Simulation summary

Ti3Pt in Pm-3n | PBEsol+DMFT | maximum PM-phase persistent d-shell moment: 0.208 Bohr magnetons | maximum equal-time d-shell moment: 1.642 Bohr magnetons | effective mass enhancement: 1.208
tetragonal Ba2 Cl2 Co1 O2 in I4/mmm | PBEsol+DMFT | maximum PM-phase persistent d-shell moment: 2.880 Bohr magnetons | maximum equal-time d-shell moment: 2.906 Bohr magnetons
orthorhombic Co3 Fe2 Ga1 in Cmmm | PBEsol+DMFT | maximum PM-phase persistent d-shell moment: 2.458 Bohr magnetons | maximum equal-time d-shell moment: 2.700 Bohr magnetons
tetragonal Cr1 Cu2 Ge1 Se4 in I-42m, +3% biaxial strain in the (001) plane, other dimensions held | PBEsol+DMFT | maximum PM-phase persistent d-shell moment: 4.389 Bohr magnetons | maximum equal-time d-shell moment: 4.466 Bohr magnetons
CoB in Pnma, +4.5% shear strain between [100] and [010] | PBEsol+DMFT | maximum PM-phase persistent d-shell moment: 0.006 Bohr magnetons | maximum equal-time d-shell moment: 1.404 Bohr magnetons | effective mass enhancement: 1.287
CuZrF6 in I4/m | PBEsol+DMFT | maximum PM-phase persistent d-shell moment: 0.960 Bohr magnetons | maximum equal-time d-shell moment: 0.982 Bohr magnetons
tetragonal Au1 Ni2 S4 V1 in P-42m, on the lattice of AgNi2VS4 | PBEsol+DMFT | maximum PM-phase persistent d-shell moment: 0.410 Bohr magnetons | maximum equal-time d-shell moment: 1.768 Bohr magnetons | effective mass enhancement: 1.845
tetragonal Ge1 P1 Rh2 Y1 in I4mm | PBEsol+DMFT | maximum PM-phase persistent d-shell moment: 0.079 Bohr magnetons | maximum equal-time d-shell moment: 1.193 Bohr magnetons | effective mass enhancement: 1.091
MoTe2 in P21/m, at 1 GPa | PBEsol+DMFT | maximum PM-phase persistent d-shell moment: 0.095 Bohr magnetons | maximum equal-time d-shell moment: 1.754 Bohr magnetons | effective mass enhancement: 1.075
rhombohedral Mn3 Te8 W1 in R-3m | PBEsol+DMFT | maximum PM-phase persistent d-shell moment: 3.170 Bohr magnetons | maximum equal-time d-shell moment: 3.389 Bohr magnetons
orthorhombic Ge1 Hf2 Nb1 Si2 in Cmmm | PBEsol+DMFT | maximum PM-phase persistent d-shell moment: 0.116 Bohr magnetons | maximum equal-time d-shell moment: 1.696 Bohr magnetons | effective mass enhancement: 1.041
Zr2RuPt3Si4 in P-4m2, at 5 GPa | PBEsol+DMFT | maximum PM-phase persistent d-shell moment: 0.031 Bohr magnetons | maximum equal-time d-shell moment: 1.408 Bohr magnetons | effective mass enhancement: 1.011